DFT results

[MACE-MPA-0 (machine-learned potential)] HfNb3N4 (Pm-3m): bulk elastic modulus = 311 GPa
[DFT (PBEsol)] PdNiSi2 (#6): heat of formation = -0.6 eV per atom